crystal  symmetry  system  theory  remark  result
V2Nb2CN3  Imm2, #44  (100) slab, 7.2 Å film  r²SCAN  -  near-Fermi-level density of states (DOS, window half-width ≈ 0.2 eV) 0.619 states/eV per atom
WC-type niobium mononitride  P-6m2, #187  (11-20) slab, 4.4 Å film  r²SCAN  -  near-Fermi-level density of states (DOS, window half-width ≈ 0.2 eV) 0.754 states/eV per atom
Al6Ag  C2/m, #12  (100) slab, 8.7 Å film  GGA-PBE  -  near-Fermi-level density of states (DOS, window half-width ≈ 0.2 eV) 0.397 states/eV per atom
Ti4CN  I-4m2, #119  (100) slab, 6.2 Å film  GGA-PBEsol  -  near-Fermi-level density of states (DOS, window half-width ≈ 0.2 eV) 0.738 states/eV per atom
CSi3  R3m, #160  -  GGA-PBEsol  -  near-Fermi-level density of states (DOS, window half-width ≈ 0.2 eV) 0.221 states/eV per atom; average band velocity magnitude at E_F 7.887 10⁵ m/s
Al2Ga  C2/c, #15  (001) slab, 4.6 Å film  GGA-PBEsol  doubtful  near-Fermi-level density of states (DOS, window half-width ≈ 0.2 eV) 0.441 states/eV per atom
SnGe  P63mc, #186  -  r²SCAN+D3(BJ)  -  near-Fermi-level density of states (DOS, window half-width ≈ 0.2 eV) 0.018 states/eV per atom
Ti2NbN3  I4/mmm  (001) surface, 6.4 Å film  LDA (VWN)  -  near-Fermi-level density of states (DOS, window half-width ≈ 0.2 eV) 0.366 states/eV per atom
PtTe  R-3m  -  rev-vdW-DF2  -  near-Fermi-level density of states (DOS, window half-width ≈ 0.2 eV) 0.482 states/eV per atom; average band velocity magnitude at E_F 7.885 10⁵ m/s
MoN  P63/mmc  (11-20) surface, 4.2 Å film  GGA-PBEsol  doubtful  near-Fermi-level density of states (DOS, window half-width ≈ 0.2 eV) 0.464 states/eV per atom
ZrHfSi2  P21/m, #11  (100) slab, 10.6 Å film  revPBE  -  near-Fermi-level density of states (DOS, window half-width ≈ 0.2 eV) 0.510 states/eV per atom
TiGeSi  -  (010) film, about 9 Å thick (on the ordered crystal's own axes), with Pd for the outermost Ge  WC  -  near-Fermi-level density of states (DOS, window half-width ≈ 0.2 eV) 0.695 states/eV per atom